PET-MAD-S 1.6 (machine-learned potential) predicts that the (010) face of AlB3N3P (Cm, no. 8) (4.2 Å film) has a γ_surf of 1.35 J/m^2.
GGA-PBE gives Cd substituting for Li in LiZnN (F-43m) (1 in 16) an energy of substitution of 3.95 eV.